Computed values

| Crystal | Space group | Case | Functional | Workfunction [eV] |
|---|---|---|---|---|
| La2NiP2 (lanthanum nickel phosphide) | P63/mmc, No. 194 | (10-14)-oriented surface, without spin polarization | r2SCAN | 3.10 |